Simulation summary

Q: What does DFT (PBEsol) give for kesterite ZnAg₂SiSe₄?
A: The directional harmonic mean hole mass ⟨1/m_h*⟩⁻¹ is 0.278 mₑ, the polycrystalline shear modulus in the Voigt-Reuss-Hill approximation is 17.46 GPa, the modulus of elasticity (Hill average) is 47.87 GPa, the c11 is 81.13 GPa and the c12 is 55.16 GPa.

Q: What does PET-OMAD-S (machine-learned potential) give for Ge8Se3Te5 (Cm) (remark: without LO-TO splitting)?
A: The highest Γ-point phonon frequency is 188 cm⁻¹.

Task: estimate the DFT (PBEsol) result for HgSrAsBr (Pmm2, orthorhombic).
Answer: density 6.274 g/cc, mean nearest-neighbour distance 2.812 Å, lattice parameter along the a axis 4.678 Å, lattice parameter b 5.899 Å, lattice constant c 4.249 Å and average Hg-site bond length (2 nearest neighbors) 2.562 Å

Q: What does DFT (PBEsol) give for a nanosheet of MnPTe₃?
A: The net magnetization is 0.34 μ_B/atom.

Q: What does DFT (PBE) give for TaZrN₂ (P6̄m2, hexagonal) ([112̄0] axis strained by -2.25%, remaining dimensions unchanged) (remark: without LO-TO splitting)?
A: The highest Γ-point phonon frequency is 655 cm⁻¹.

Q: What does revTPSS give for HfZr₂Ba₃O₉ (P3̄m1, trigonal)?
A: The effective mass of electrons is 0.49 mₑ.

Task: estimate the PBE+D3(BJ) result for HgCd₂S₂Se (P3m1, trigonal).
Answer: cell volume per atom 26.7 A^3/atom

Task: estimate the DFT (PBEsol) result for YAuK₂Cl₆ (Fm3̄m, cubic).
Answer: ΔE_f -1.67 eV/atom